Computed values

Compound, Space group, Theory, Volume [Å³/atom]
SrLa15Ni8O32, P1, r2SCAN+U, 13.6